Relaxed structures from a DFT study of one impact of a neutral 15 eV Ar atom on initially bare Si(100), with buckled dimers (p(2×2)), after adding 13.5 F per nm²; incident along the normal, on a line that passes 0.72 Å from F 1.0 Å above the top and 1.81 Å from Si 0.2 Å below the top

They can include metastable forms, forms that only their symmetry keeps from distorting, and reference structures, such as a clean host or a free molecule. Many lattices were held, and may come from another functional. Learned potentials proposed many of the starting structures, and made any amorphous part.

A slab after an impact (32 F, 32 H and 112 Si atoms), relaxed in r2SCAN with the first 64 atoms held:
176
Lattice="10.8715 10.8715 0 -10.8715 10.8715 0 0 0 24.9" pbc="T T F"
H -1.903 3.509 2
H 3.515 3.532 2.007
H -0.791 4.621 2
H 4.622 4.638 2.007
H -4.622 6.233 2.007
H 0.791 6.251 2
H -3.515 7.339 2.007
H 1.903 7.362 2
H -7.338 8.945 2
H 3.533 8.945 2
H -1.92 8.968 2.007
H 8.951 8.968 2.007
H -6.227 10.056 2
H -0.814 10.074 2.007
H 4.644 10.056 2
H 10.057 10.074 2.007
H -10.057 11.669 2.007
H -4.644 11.687 2
H 0.814 11.669 2.007
H 6.227 11.687 2
H -8.951 12.775 2.007
H -3.533 12.798 2
H 1.92 12.775 2.007
H 7.338 12.798 2
H -1.903 14.381 2
H 3.515 14.404 2.007
H -0.791 15.492 2
H 4.621 15.51 2.007
H -4.622 17.105 2.007
H 0.791 17.123 2
H -3.515 18.211 2.007
H 1.903 18.234 2
Si 0 0 2.928
Si -2.718 2.718 2.928
Si 2.718 2.718 2.928
Si -5.436 5.436 2.928
Si 0 5.436 2.928
Si 5.436 5.436 2.928
Si -8.154 8.154 2.928
Si -2.718 8.154 2.928
Si 2.718 8.154 2.928
Si 8.154 8.154 2.928
Si -5.436 10.872 2.928
Si 0 10.872 2.928
Si 5.436 10.872 2.928
Si -2.718 13.589 2.928
Si 2.718 13.589 2.928
Si 0 16.307 2.928
Si -1.359 1.359 4.287
Si -4.077 4.077 4.287
Si 1.359 4.077 4.287
Si -6.795 6.795 4.287
Si -1.359 6.795 4.287
Si 4.077 6.795 4.287
Si -9.513 9.513 4.287
Si -4.077 9.513 4.287
Si 1.359 9.513 4.287
Si 6.795 9.513 4.287
Si -6.795 12.231 4.287
Si -1.359 12.231 4.287
Si 4.077 12.231 4.287
Si -4.077 14.948 4.287
Si 1.359 14.948 4.287
Si -1.359 17.666 4.287
Si 2.712 5.446 5.627
Si 0.005 8.144 5.572
Si 5.434 8.154 5.646
Si -2.705 10.863 5.624
Si 8.152 10.882 5.629
Si -5.421 13.591 5.571
Si -0.005 13.587 5.648
Si 5.445 13.577 5.593
Si 2.72 16.312 5.635
Si 0.016 19.019 5.561
Si -0.019 2.754 5.662
Si -2.721 5.429 5.7
Si -5.454 8.148 5.651
Si -8.175 10.883 5.674
Si 2.724 10.87 5.71
Si -2.711 16.288 5.708
Si 1.34 6.835 6.945
Si -1.339 9.454 6.918
Si -4.07 12.268 6.917
Si 4.093 14.914 6.931
Si -6.746 14.951 6.9
Si 1.327 17.694 6.94
Si -1.3 20.376 6.88
Si 1.357 1.434 7.022
Si -4.133 6.778 7.041
Si 6.792 6.833 7.035
Si -6.849 9.458 7.025
Si 6.794 12.266 6.976
Si -1.321 4.103 7.117
Si 4.121 9.483 7.079
Si 1.294 12.228 7.05
Si -1.332 14.886 7.093
Si -5.433 10.888 8.201
Si -2.689 8.122 8.307
Si 10.853 10.878 8.27
Si 2.728 13.616 8.315
Si -8.071 13.667 8.317
Si -5.448 16.273 8.324
Si -2.617 19.071 8.284
Si 0.089 5.533 8.439
Si 2.693 8.101 8.375
Si -0.063 10.784 8.356
Si 5.541 10.868 8.395
Si -2.71 13.465 8.437
Si 8.129 13.582 8.414
Si 5.375 16.245 8.381
Si 0.068 16.324 8.352
Si 2.625 18.977 8.419
Si -3.701 9.921 9.389
Si 1.942 4.589 9.604
Si 3.639 6.302 9.587
Si 7.434 10.003 9.558
Si -1.915 11.54 9.636
Si 9.112 11.772 9.559
Si -6.732 12.213 9.597
Si 4.107 12.241 9.612
Si 1.883 15.429 9.579
Si 3.576 17.158 9.626
Si -4.064 14.912 9.667
Si -1.303 17.694 9.692
Si 1.219 20.391 9.716
Si -4.085 4.095 9.786
Si -1.289 6.935 9.795
Si 1.331 9.463 9.753
F -4.332 9.544 10.837
Si -8.418 11.173 10.804
F 1.42 1.549 10.856
F 6.713 6.878 10.886
Si 2.563 11.08 10.886
Si -3.007 16.608 10.853
Si -2.89 5.728 10.989
Si -5.484 13.625 10.966
Si 5.32 13.615 11.024
F -0.506 14.11 11.073
Si -0.47 19.407 11.058
Si -0.378 8.685 11.173
F -3.934 6.918 11.259
F 1.448 12.192 11.267
F -0.325 3.548 11.489
F 4.844 8.62 11.458
Si 0.725 15.019 11.55
Si 1.127 4.162 11.742
Si 4.041 7.262 11.675
Si 8.301 9.629 11.699
F -6.499 14.631 11.698
Si -1.832 10.502 11.752
Si 9.265 11.705 11.945
F 4.263 14.5 11.852
Si 3.875 17.678 11.893
F -6.82 8.372 12.055
F 6.064 12.666 12.068
F -4.67 12.816 12.074
F 0.016 16.339 12.062
F 2.637 7.721 12.255
F 3.194 10.638 12.278
F -7.96 10.85 12.286
F -2.441 5.182 12.414
F 0.912 5.564 12.447
F -2.715 16.284 12.381
F 0.233 19.02 12.45
F 0.013 8.134 12.627
F -0.183 0.679 12.654
F -5.834 6.094 12.682
F 8.569 12.929 12.671
F 2.55 17.256 12.655
F 1.881 3.28 12.813
F 4.734 6.401 12.801
F 7.65 8.722 12.848
F 1.363 14.361 12.835
Si -0.777 11.819 13.224
F -1.466 13.223 13.462
F -0.082 11.466 14.6

A slab (32 F, 32 H and 112 Si atoms), relaxed in PBEsol with the first 64 atoms held:
176
Lattice="10.8715 10.8715 0 -10.8715 10.8715 0 0 0 24.9" pbc="T T F"
H -1.903 3.509 2
H 3.515 3.532 2.007
H -0.791 4.621 2
H 4.622 4.638 2.007
H -4.622 6.233 2.007
H 0.791 6.251 2
H -3.515 7.339 2.007
H 1.903 7.362 2
H -7.338 8.945 2
H 3.533 8.945 2
H -1.92 8.968 2.007
H 8.951 8.968 2.007
H -6.227 10.056 2
H -0.814 10.074 2.007
H 4.644 10.056 2
H 10.057 10.074 2.007
H -10.057 11.669 2.007
H -4.644 11.687 2
H 0.814 11.669 2.007
H 6.227 11.687 2
H -8.951 12.775 2.007
H -3.533 12.798 2
H 1.92 12.775 2.007
H 7.338 12.798 2
H -1.903 14.381 2
H 3.515 14.404 2.007
H -0.791 15.492 2
H 4.621 15.51 2.007
H -4.622 17.105 2.007
H 0.791 17.123 2
H -3.515 18.211 2.007
H 1.903 18.234 2
Si 0 0 2.928
Si -2.718 2.718 2.928
Si 2.718 2.718 2.928
Si -5.436 5.436 2.928
Si 0 5.436 2.928
Si 5.436 5.436 2.928
Si -8.154 8.154 2.928
Si -2.718 8.154 2.928
Si 2.718 8.154 2.928
Si 8.154 8.154 2.928
Si -5.436 10.872 2.928
Si 0 10.872 2.928
Si 5.436 10.872 2.928
Si -2.718 13.589 2.928
Si 2.718 13.589 2.928
Si 0 16.307 2.928
Si -1.359 1.359 4.287
Si -4.077 4.077 4.287
Si 1.359 4.077 4.287
Si -6.795 6.795 4.287
Si -1.359 6.795 4.287
Si 4.077 6.795 4.287
Si -9.513 9.513 4.287
Si -4.077 9.513 4.287
Si 1.359 9.513 4.287
Si 6.795 9.513 4.287
Si -6.795 12.231 4.287
Si -1.359 12.231 4.287
Si 4.077 12.231 4.287
Si -4.077 14.948 4.287
Si 1.359 14.948 4.287
Si -1.359 17.666 4.287
Si -0.015 2.733 5.641
Si 2.717 5.443 5.631
Si 0.01 8.148 5.558
Si -2.717 10.87 5.629
Si 8.154 10.87 5.629
Si -5.424 13.579 5.581
Si -0.015 13.605 5.641
Si 5.448 13.579 5.581
Si 2.717 16.314 5.631
Si 0.01 19.019 5.558
Si -2.72 5.435 5.7
Si -5.455 8.157 5.659
Si 5.416 8.157 5.659
Si -8.144 10.872 5.696
Si 2.727 10.872 5.696
Si -2.72 16.307 5.7
Si 1.328 6.831 6.932
Si -1.314 9.484 6.894
Si -6.749 14.939 6.912
Si 4.122 14.939 6.911
Si 1.328 17.702 6.932
Si -1.314 20.355 6.894
Si 1.341 1.403 7.009
Si -4.105 6.819 7.044
Si 6.767 6.819 7.044
Si -4.094 12.244 6.954
Si 6.778 12.244 6.954
Si 1.341 12.274 7.009
Si -1.332 4.065 7.074
Si -6.792 9.479 7.091
Si 4.079 9.479 7.091
Si -1.332 14.936 7.074
Si -2.633 8.166 8.295
Si -0.013 10.84 8.283
Si -8.098 13.634 8.296
Si 2.774 13.634 8.296
Si -2.633 19.038 8.295
Si -0.013 21.711 8.283
Si 0.083 5.466 8.368
Si 2.629 8.108 8.402
Si -5.356 10.86 8.381
Si 5.516 10.86 8.381
Si -2.728 13.526 8.372
Si 8.144 13.526 8.372
Si -5.46 16.255 8.36
Si 0.083 16.338 8.368
Si 5.411 16.255 8.36
Si 2.629 18.98 8.402
Si -3.465 9.994 9.519
Si 7.406 9.994 9.519
Si 1.916 4.561 9.563
Si 3.597 6.295 9.581
Si -1.765 11.731 9.553
Si 9.107 11.731 9.553
Si -6.81 12.191 9.628
Si 4.061 12.191 9.628
Si 1.916 15.432 9.563
Si 3.597 17.166 9.581
Si -1.315 6.804 9.718
Si -4.097 14.869 9.725
Si 6.775 14.869 9.725
Si -1.315 17.676 9.718
Si 1.191 9.463 9.752
Si 1.191 20.334 9.752
Si -8.509 11.154 10.845
Si 2.363 11.154 10.845
F 1.291 1.516 10.854
Si -2.977 5.668 10.901
F 1.291 12.387 10.854
Si -2.977 16.54 10.901
Si -5.64 13.647 11.005
Si 5.232 13.647 11.005
F -4.117 6.825 11.05
F 6.755 6.825 11.05
Si -0.573 8.567 11.091
Si -0.573 19.439 11.091
F -0.48 3.513 11.374
F -6.098 8.685 11.362
F 4.774 8.685 11.362
F -0.481 14.384 11.374
Si 0.956 4.187 11.647
Si -6.889 7.316 11.646
Si 3.983 7.316 11.646
F -6.636 14.752 11.644
F 4.236 14.752 11.644
Si 0.956 15.058 11.647
Si -2.67 9.672 11.688
Si 8.201 9.672 11.688
Si -1.716 11.752 11.955
Si 9.156 11.752 11.955
F 2.565 7.782 12.216
F -5.064 12.803 12.24
F 5.808 12.803 12.24
F 2.565 18.653 12.216
F 0.625 5.625 12.256
F 0.625 16.497 12.256
F -2.56 5.27 12.395
F -8.113 10.868 12.369
F 2.758 10.868 12.369
F -2.56 16.142 12.395
F -0.071 8.213 12.586
F -2.475 13.004 12.598
F 8.396 13.004 12.598
F -0.071 19.085 12.586
F -0.346 0.764 12.784
F 1.7 3.382 12.796
F -6.184 6.513 12.821
F 4.687 6.513 12.821
F -0.346 11.635 12.784
F 1.7 14.254 12.796
F -3.309 8.77 12.86
F 7.563 8.77 12.86

A slab after an impact (32 F, 32 H and 112 Si atoms), relaxed in PBEsol with the first 64 atoms held:
176
Lattice="10.8715 10.8715 0 -10.8715 10.8715 0 0 0 24.9" pbc="T T F"
H -1.903 3.509 2
H 3.515 3.532 2.007
H -0.791 4.621 2
H 4.622 4.638 2.007
H -4.622 6.233 2.007
H 0.791 6.251 2
H -3.515 7.339 2.007
H 1.903 7.362 2
H -7.338 8.945 2
H 3.533 8.945 2
H -1.92 8.968 2.007
H 8.951 8.968 2.007
H -6.227 10.056 2
H -0.814 10.074 2.007
H 4.644 10.056 2
H 10.057 10.074 2.007
H -10.057 11.669 2.007
H -4.644 11.687 2
H 0.814 11.669 2.007
H 6.227 11.687 2
H -8.951 12.775 2.007
H -3.533 12.798 2
H 1.92 12.775 2.007
H 7.338 12.798 2
H -1.903 14.381 2
H 3.515 14.404 2.007
H -0.791 15.492 2
H 4.621 15.51 2.007
H -4.622 17.105 2.007
H 0.791 17.123 2
H -3.515 18.211 2.007
H 1.903 18.234 2
Si 0 0 2.928
Si -2.718 2.718 2.928
Si 2.718 2.718 2.928
Si -5.436 5.436 2.928
Si 0 5.436 2.928
Si 5.436 5.436 2.928
Si -8.154 8.154 2.928
Si -2.718 8.154 2.928
Si 2.718 8.154 2.928
Si 8.154 8.154 2.928
Si -5.436 10.872 2.928
Si 0 10.872 2.928
Si 5.436 10.872 2.928
Si -2.718 13.589 2.928
Si 2.718 13.589 2.928
Si 0 16.307 2.928
Si -1.359 1.359 4.287
Si -4.077 4.077 4.287
Si 1.359 4.077 4.287
Si -6.795 6.795 4.287
Si -1.359 6.795 4.287
Si 4.077 6.795 4.287
Si -9.513 9.513 4.287
Si -4.077 9.513 4.287
Si 1.359 9.513 4.287
Si 6.795 9.513 4.287
Si -6.795 12.231 4.287
Si -1.359 12.231 4.287
Si 4.077 12.231 4.287
Si -4.077 14.948 4.287
Si 1.359 14.948 4.287
Si -1.359 17.666 4.287
Si 2.7 5.453 5.627
Si -0.007 8.158 5.564
Si 5.433 8.154 5.637
Si -2.715 10.872 5.627
Si 8.157 10.876 5.622
Si -5.431 13.597 5.566
Si -0.004 13.589 5.643
Si 5.449 13.576 5.588
Si 2.727 16.305 5.632
Si 0.026 19.008 5.559
Si -0.022 2.758 5.655
Si -2.726 5.431 5.695
Si -5.457 8.153 5.65
Si -8.178 10.884 5.67
Si 2.723 10.87 5.703
Si -2.71 16.285 5.702
Si 1.324 6.85 6.932
Si -1.348 9.468 6.915
Si -4.087 12.274 6.913
Si -6.772 14.944 6.893
Si 4.1 14.91 6.931
Si 1.339 17.681 6.936
Si -1.305 20.36 6.865
Si 1.348 1.43 7.011
Si -4.138 6.778 7.035
Si 6.782 6.821 7.017
Si -6.861 9.46 7.023
Si 1.296 12.226 7.04
Si 6.807 12.263 6.959
Si -1.318 4.116 7.103
Si 4.12 9.487 7.062
Si -1.345 14.877 7.084
Si -5.471 10.912 8.201
Si 10.853 10.853 8.247
Si 2.766 2.8 8.32
Si -2.707 8.145 8.291
Si 2.69 8.111 8.349
Si -0.063 10.8 8.342
Si 2.746 13.592 8.308
Si -5.466 16.266 8.299
Si 0.066 16.308 8.334
Si -2.622 19.048 8.259
Si 0.046 5.58 8.427
Si 5.551 10.867 8.363
Si -2.721 13.455 8.426
Si 8.164 13.559 8.383
Si 5.394 16.229 8.383
Si 2.633 18.962 8.419
Si -3.713 9.959 9.361
Si 3.615 6.294 9.544
Si 7.427 9.987 9.51
Si 9.112 11.735 9.535
Si 1.897 15.427 9.536
Si 1.891 4.617 9.565
Si -1.924 11.537 9.616
Si -6.782 12.22 9.621
Si 4.166 12.255 9.61
Si -4.111 14.888 9.641
Si 3.598 17.155 9.634
Si -4.007 4.091 9.749
Si 1.357 9.497 9.724
Si -1.302 17.676 9.659
Si 1.195 20.353 9.701
Si -1.284 7.031 9.799
F 1.258 1.558 10.675
F -4.348 9.579 10.82
Si -8.533 11.202 10.774
Si -3.006 16.572 10.789
Si -2.926 5.815 10.931
F 6.755 6.892 10.861
Si 2.632 11.072 10.876
Si -5.506 13.609 10.998
Si 5.346 13.698 11
Si -0.533 19.413 11.029
F -4.117 6.913 11.057
Si -0.367 8.809 11.16
F 4.841 8.676 11.259
F 1.557 12.237 11.272
F -0.47 3.581 11.422
F -0.239 13.893 11.511
Si 4.076 7.302 11.59
F 4.271 14.728 11.644
Si 0.957 15.075 11.637
Si 0.992 4.205 11.674
Si 8.244 9.621 11.669
Si -1.927 10.558 11.792
F -6.478 14.594 11.829
Si 9.226 11.691 11.927
Si 3.833 17.762 11.905
F -6.895 8.476 12.003
F -4.648 12.759 12.055
F 0.037 16.303 12.06
F 2.686 7.738 12.243
F 5.918 12.836 12.224
F 3.21 10.593 12.289
F -8.21 10.976 12.32
F -2.67 16.168 12.299
F -2.545 5.373 12.422
F 0.734 5.593 12.414
F 0.09 18.995 12.462
F 0.046 8.213 12.604
F 2.441 17.376 12.6
F -0.223 0.65 12.657
F 1.772 3.282 12.703
F 4.861 6.497 12.711
Si -0.855 12.342 12.736
F 8.523 12.93 12.651
F -5.93 6.24 12.836
F 7.614 8.704 12.834
F 1.813 14.61 12.88
F -1.973 13.353 13.265
F 0.324 12.438 13.801

A slab (32 F, 32 H and 112 Si atoms), relaxed in RPBE with the first 64 atoms held:
176
Lattice="10.8715 10.8715 0 -10.8715 10.8715 0 0 0 24.9" pbc="T T F"
H -1.903 3.509 2
H 3.515 3.532 2.007
H -0.791 4.621 2
H 4.622 4.638 2.007
H -4.622 6.233 2.007
H 0.791 6.251 2
H -3.515 7.339 2.007
H 1.903 7.362 2
H -7.338 8.945 2
H 3.533 8.945 2
H -1.92 8.968 2.007
H 8.951 8.968 2.007
H -6.227 10.056 2
H -0.814 10.074 2.007
H 4.644 10.056 2
H 10.057 10.074 2.007
H -10.057 11.669 2.007
H -4.644 11.687 2
H 0.814 11.669 2.007
H 6.227 11.687 2
H -8.951 12.775 2.007
H -3.533 12.798 2
H 1.92 12.775 2.007
H 7.338 12.798 2
H -1.903 14.381 2
H 3.515 14.404 2.007
H -0.791 15.492 2
H 4.621 15.51 2.007
H -4.622 17.105 2.007
H 0.791 17.123 2
H -3.515 18.211 2.007
H 1.903 18.234 2
Si 0 0 2.928
Si -2.718 2.718 2.928
Si 2.718 2.718 2.928
Si -5.436 5.436 2.928
Si 0 5.436 2.928
Si 5.436 5.436 2.928
Si -8.154 8.154 2.928
Si -2.718 8.154 2.928
Si 2.718 8.154 2.928
Si 8.154 8.154 2.928
Si -5.436 10.872 2.928
Si 0 10.872 2.928
Si 5.436 10.872 2.928
Si -2.718 13.589 2.928
Si 2.718 13.589 2.928
Si 0 16.307 2.928
Si -1.359 1.359 4.287
Si -4.077 4.077 4.287
Si 1.359 4.077 4.287
Si -6.795 6.795 4.287
Si -1.359 6.795 4.287
Si 4.077 6.795 4.287
Si -9.513 9.513 4.287
Si -4.077 9.513 4.287
Si 1.359 9.513 4.287
Si 6.795 9.513 4.287
Si -6.795 12.231 4.287
Si -1.359 12.231 4.287
Si 4.077 12.231 4.287
Si -4.077 14.948 4.287
Si 1.359 14.948 4.287
Si -1.359 17.666 4.287
Si 0.01 8.147 5.584
Si -5.425 13.579 5.612
Si 5.446 13.579 5.612
Si 0.01 19.019 5.584
Si -0.017 2.735 5.67
Si -2.72 5.435 5.722
Si 2.717 5.444 5.654
Si -5.456 8.156 5.69
Si 5.416 8.156 5.691
Si -8.147 10.876 5.72
Si -2.72 10.872 5.652
Si 2.724 10.876 5.72
Si 8.151 10.872 5.652
Si -0.017 13.607 5.67
Si -2.72 16.307 5.722
Si 2.717 16.315 5.654
Si -1.319 9.483 6.937
Si -1.319 20.354 6.937
Si 1.326 6.827 6.978
Si -4.098 12.242 7.008
Si 6.774 12.243 7.007
Si -6.757 14.939 6.962
Si 4.114 14.939 6.961
Si 1.326 17.698 6.978
Si 1.338 1.404 7.064
Si -1.338 4.065 7.124
Si -4.106 6.81 7.094
Si 6.765 6.81 7.094
Si -6.798 9.485 7.139
Si 4.073 9.485 7.139
Si 1.338 12.276 7.064
Si -1.338 14.936 7.124
Si -0.03 10.841 8.35
Si 10.842 10.841 8.35
Si 2.766 2.776 8.378
Si 0.078 5.469 8.437
Si -2.645 8.174 8.359
Si -2.741 13.529 8.449
Si 8.131 13.529 8.449
Si 2.766 13.647 8.378
Si -5.47 16.248 8.433
Si 5.402 16.248 8.433
Si 0.078 16.34 8.437
Si -2.645 19.046 8.359
Si 2.621 8.109 8.465
Si -5.37 10.871 8.457
Si 5.501 10.872 8.457
Si 2.621 18.98 8.465
Si -3.488 9.988 9.619
Si 7.383 9.989 9.619
Si -1.779 11.73 9.647
Si 9.092 11.73 9.647
Si 1.907 4.58 9.672
Si 3.604 6.311 9.674
Si -6.814 12.209 9.733
Si 4.058 12.209 9.733
Si 1.907 15.452 9.672
Si 3.604 17.183 9.674
Si -1.331 6.805 9.789
Si 1.171 9.456 9.829
Si -4.12 14.853 9.832
Si 6.751 14.853 9.832
Si -1.331 17.676 9.789
Si 1.171 20.327 9.829
F 1.262 1.495 10.906
Si -8.512 11.14 10.934
Si 2.36 11.141 10.934
F 1.262 12.367 10.906
Si -2.99 5.666 10.985
Si -2.99 16.538 10.985
F -4.128 6.849 11.105
F 6.744 6.849 11.105
Si -0.605 8.562 11.193
Si -5.64 13.626 11.175
Si 5.232 13.626 11.175
Si -0.605 19.433 11.193
F -0.472 3.57 11.494
F -6.118 8.732 11.485
F 4.753 8.732 11.485
F -0.472 14.441 11.494
Si 0.993 4.192 11.802
Si -6.877 7.326 11.767
Si 3.995 7.326 11.767
Si -2.723 9.668 11.819
Si 8.149 9.668 11.819
Si 0.993 15.064 11.802
F -6.598 14.753 11.863
F 4.274 14.753 11.863
Si -1.736 11.743 12.068
Si 9.136 11.743 12.068
F 2.547 7.75 12.319
F 2.547 18.622 12.319
F -5.09 12.73 12.405
F 5.782 12.73 12.405
F -2.588 5.287 12.501
F 0.719 5.609 12.506
F -8.115 10.878 12.477
F 2.756 10.878 12.477
F -2.588 16.158 12.501
F 0.719 16.481 12.506
F -0.093 8.196 12.694
F -2.471 13.029 12.705
F 8.4 13.029 12.705
F -0.093 19.068 12.694
F -0.355 0.723 12.901
F 1.735 3.293 12.901
F -0.355 11.594 12.901
F 1.735 14.165 12.901
F -6.149 6.545 12.961
F 4.722 6.545 12.962
F -3.376 8.813 13.038
F 7.496 8.812 13.038

A slab after an impact (32 F, 32 H and 112 Si atoms), relaxed in RPBE with the first 64 atoms held:
176
Lattice="10.8715 10.8715 0 -10.8715 10.8715 0 0 0 24.9" pbc="T T F"
H -1.903 3.509 2
H 3.515 3.532 2.007
H -0.791 4.621 2
H 4.622 4.638 2.007
H -4.622 6.233 2.007
H 0.791 6.251 2
H -3.515 7.339 2.007
H 1.903 7.362 2
H -7.338 8.945 2
H 3.533 8.945 2
H -1.92 8.968 2.007
H 8.951 8.968 2.007
H -6.227 10.056 2
H -0.814 10.074 2.007
H 4.644 10.056 2
H 10.057 10.074 2.007
H -10.057 11.669 2.007
H -4.644 11.687 2
H 0.814 11.669 2.007
H 6.227 11.687 2
H -8.951 12.775 2.007
H -3.533 12.798 2
H 1.92 12.775 2.007
H 7.338 12.798 2
H -1.903 14.381 2
H 3.515 14.404 2.007
H -0.791 15.492 2
H 4.621 15.51 2.007
H -4.622 17.105 2.007
H 0.791 17.123 2
H -3.515 18.211 2.007
H 1.903 18.234 2
Si 0 0 2.928
Si -2.718 2.718 2.928
Si 2.718 2.718 2.928
Si -5.436 5.436 2.928
Si 0 5.436 2.928
Si 5.436 5.436 2.928
Si -8.154 8.154 2.928
Si -2.718 8.154 2.928
Si 2.718 8.154 2.928
Si 8.154 8.154 2.928
Si -5.436 10.872 2.928
Si 0 10.872 2.928
Si 5.436 10.872 2.928
Si -2.718 13.589 2.928
Si 2.718 13.589 2.928
Si 0 16.307 2.928
Si -1.359 1.359 4.287
Si -4.077 4.077 4.287
Si 1.359 4.077 4.287
Si -6.795 6.795 4.287
Si -1.359 6.795 4.287
Si 4.077 6.795 4.287
Si -9.513 9.513 4.287
Si -4.077 9.513 4.287
Si 1.359 9.513 4.287
Si 6.795 9.513 4.287
Si -6.795 12.231 4.287
Si -1.359 12.231 4.287
Si 4.077 12.231 4.287
Si -4.077 14.948 4.287
Si 1.359 14.948 4.287
Si -1.359 17.666 4.287
Si 0.004 8.145 5.592
Si -2.715 10.872 5.641
Si -5.432 13.602 5.601
Si 5.444 13.581 5.626
Si 0.021 19.018 5.602
Si -0.014 2.747 5.688
Si -2.723 5.427 5.722
Si 2.707 5.447 5.652
Si 5.435 8.149 5.673
Si -5.463 8.153 5.677
Si -8.175 10.88 5.708
Si 2.724 10.871 5.729
Si 8.156 10.874 5.655
Si -0.006 13.591 5.673
Si -2.711 16.292 5.733
Si 2.72 16.312 5.657
Si -1.339 9.47 6.942
Si -1.309 20.367 6.949
Si 1.331 6.833 6.991
Si -4.078 12.276 6.96
Si 6.796 12.255 7.019
Si -6.768 14.949 6.962
Si 4.085 14.92 6.985
Si 1.344 17.691 7.002
Si 1.348 1.422 7.088
Si -4.15 6.772 7.078
Si 6.787 6.825 7.091
Si -6.852 9.458 7.092
Si 4.115 9.48 7.116
Si 1.305 12.238 7.092
Si -1.325 14.902 7.138
Si -1.326 4.093 7.155
Si -2.709 8.146 8.324
Si -5.45 10.915 8.282
Si 2.778 2.798 8.415
Si 2.684 8.102 8.437
Si -0.051 10.787 8.399
Si 10.832 10.872 8.369
Si 2.726 13.626 8.397
Si -5.469 16.271 8.402
Si 0.084 16.327 8.438
Si -2.624 19.054 8.379
Si 0.061 5.538 8.496
Si 5.535 10.858 8.45
Si -2.706 13.472 8.481
Si 8.145 13.552 8.477
Si 5.357 16.246 8.464
Si 2.634 18.961 8.524
Si -3.67 9.967 9.443
Si 1.902 4.606 9.708
Si 3.62 6.314 9.687
Si 7.413 9.994 9.656
Si -1.863 11.582 9.715
Si 9.103 11.764 9.715
Si -6.764 12.211 9.735
Si 4.091 12.215 9.695
Si -4.094 14.882 9.739
Si 1.879 15.426 9.712
Si -1.34 6.953 9.83
Si 1.306 9.453 9.829
Si 6.78 14.923 9.838
Si 3.591 17.165 9.804
Si -1.299 17.675 9.804
Si 1.187 20.353 9.822
F 1.298 1.516 10.889
F -4.276 9.601 10.933
Si -8.479 11.153 10.932
Si -2.983 5.765 11.008
Si 2.51 11.09 10.993
Si -2.969 16.508 10.965
F 6.785 6.834 11.094
F -4.15 6.91 11.124
Si 5.355 13.544 11.122
Si -5.428 13.552 11.126
Si -0.445 8.693 11.23
Si -0.539 19.423 11.201
F 1.385 12.254 11.261
F -0.555 14.14 11.32
F 4.844 8.68 11.491
F -0.397 3.605 11.673
Si 0.752 15.011 11.742
Si 4.049 7.3 11.792
Si 8.209 9.633 11.846
Si 1.1 4.185 11.891
Si -1.843 10.56 11.869
F 6.151 12.511 12.09
F -4.496 12.65 12.101
F 4.362 14.409 12.074
F -6.345 14.503 12.071
Si 3.949 17.765 12.113
F -6.549 8.454 12.219
Si 9.22 11.694 12.164
F 0.131 16.394 12.277
F -2.574 5.353 12.513
F 2.661 7.767 12.456
F 3.049 10.695 12.469
F -8.092 10.882 12.474
F -2.661 16.031 12.479
F 0.932 5.574 12.676
F -0.043 8.081 12.686
F 0.091 19.065 12.662
F -0.213 0.571 12.873
F 1.902 3.229 12.895
F 4.803 6.437 12.911
F 2.536 17.571 12.859
F -5.872 6.069 13.006
F 8.596 12.921 13.004
F 1.477 14.346 13.01
F 7.572 8.744 13.051
Si -0.662 11.374 13.689
F -1.081 12.824 14.261
F -0.417 10.444 14.986
